{"compound": "Cd3HgTe4", "space_group": "Amm2", "system": "Ag substituting for Hg, 1 in 4", "method": "DFT-PBEsol", "remark": "doubtful", "substitution energy [eV]": 0.6}
{"compound": "Y4SbAsSe2", "space_group": "P2/m", "system": "Ge substituting for As, 1 in 4", "method": "r2SCAN+D3(BJ)-ATM+SOC", "remark": "doubtful: it includes the strain energy of another functional's geometry", "substitution energy [eV]": 1.2}
{"compound": "In3P2Sb", "space_group": "Cm", "system": "Pb replacing In (site 6 of 6), 1/18 substitution", "method": "DFT-r2SCAN", "remark": "doubtful", "substitution energy [eV]": 1.2}
{"compound": "TiV2", "space_group": "Fd-3m", "system": "Nb replacing Ti, 1/8 substitution", "method": "DFT-r2SCAN", "substitution energy [eV]": -0.6}
{"compound": "Mo4S7Te", "space_group": "P3m1", "system": "Fe replacing Mo (site 4 of 4), 1/12 substitution", "method": "r2SCAN+D3(BJ)", "substitution energy [eV]": 2.3}
{"compound": "CrTa2NbC4", "space_group": "R3m", "system": "Mn replacing Nb, 1/4 substitution", "method": "DFT-r2SCAN", "substitution energy [eV]": 2.1}
{"compound": "Co5B2Si", "space_group": "Fmmm", "system": "Pt substituting for Co (3-fold site), 1 in 20", "method": "AM05", "remark": "doubtful: it includes the strain energy of another functional's geometry", "substitution energy [eV]": 0.6}
{"compound": "SnGeO4", "space_group": "Cmmm", "system": "As substituting for O (next to 2 Ge and 1 Sn), 1 in 16", "method": "DFT-r2SCAN", "substitution energy [eV]": 6.9}
{"compound": "Ba2LaRuO6", "space_group": "R-3", "system": "F substituting for O, 1 in 18", "method": "optB88-vdW", "remark": "not the ground state; doubtful: it includes the strain energy of another functional's geometry", "substitution energy [eV]": -1.4}
{"compound": "Nb6Mo5Ge", "space_group": "C2/m", "system": "W substituting for Mo (site 3 of 3), 1 in 10", "method": "r2SCAN+rVV10+SOC", "substitution energy [eV]": 0.3}
{"compound": "PtIn2", "space_group": "Fm-3m", "system": "Ta substituting for In, 1 in 16", "method": "optB88-vdW", "remark": "doubtful: it includes the strain energy of another functional's geometry", "substitution energy [eV]": 0.7}
{"compound": "Ta3MoS6Se2", "space_group": "Imm2", "system": "Nb substituting for Ta (next to 4 S and 2 Se), 1 in 6", "method": "PET-OMat-S (machine-learned potential)", "remark": "doubtful: it includes the strain energy of another functional's geometry", "substitution energy [eV]": 0.0}
{"compound": "wurtzite CdSe", "space_group": "P63mc", "system": "Cu substituting for Cd, 1 in 18", "method": "PBEsol+D3(BJ)", "remark": "doubtful: it includes the strain energy of another functional's geometry", "substitution energy [eV]": 1.8}
{"compound": "MoReS2Te2", "space_group": "P3m1", "system": "Bi replacing Re (site 1 of 2), 1/6 substitution", "method": "rVV10", "substitution energy [eV]": 0.8}
{"compound": "Zr5Ru", "space_group": "P4/mmm", "system": "Y replacing Zr (site 3 of 3), 1/20 substitution", "method": "optB86b-vdW", "remark": "doubtful: it includes the strain energy of another functional's geometry", "substitution energy [eV]": 0.5}
{"compound": "Mn2Ni5Si", "space_group": "Pbam", "system": "Co replacing Mn, 1/8 substitution", "method": "DFT-r2SCAN", "substitution energy [eV]": 1.1}
{"compound": "Cu2In2S3Te", "space_group": "C2", "system": "Pb substituting for Cu, 1 in 8", "method": "DFT-r2SCAN", "substitution energy [eV]": 1.2}
{"compound": "Cd6S5Se", "space_group": "P-4m2", "system": "Hg substituting for Cd (site 1 of 3), 1 in 12", "method": "SevenNet-0 (machine-learned potential)", "substitution energy [eV]": 1.1}
{"compound": "orthorhombic ruthenium diboride", "system": "Pt replacing Ru, 1/8 substitution", "method": "DFT-PBEsol", "substitution energy [eV]": 1.8}
{"compound": "Mo2VSnS8", "space_group": "P3m1", "system": "Bi substituting for Mo (site 1 of 2), 1 in 6", "method": "DFT-r2SCAN", "remark": "doubtful: it includes the strain energy of another functional's geometry", "substitution energy [eV]": 4.5}
{"compound": "CrB-type yttrium monosilicide", "system": "La replacing Y, 1/16 substitution", "method": "DFT-HSE06", "substitution energy [eV]": 0.5}
{"compound": "ZrIrGa5", "space_group": "P4/mmm", "system": "Ge replacing Ga (12-fold site), 1/20 substitution", "method": "SevenNet-l3i5 (machine-learned potential)", "substitution energy [eV]": 0.4}
{"compound": "chalcopyrite cadmium tin diarsenide", "system": "Mo replacing Cd, 1/8 substitution", "method": "r2SCAN+rVV10", "remark": "doubtful: it includes the strain energy of another functional's geometry", "substitution energy [eV]": 2.2}
{"compound": "L12 FePd3", "space_group": "Pm-3m", "system": "As substituting for Fe, 1 in 8", "method": "DFT-r2SCAN", "remark": "doubtful", "substitution energy [eV]": -0.1}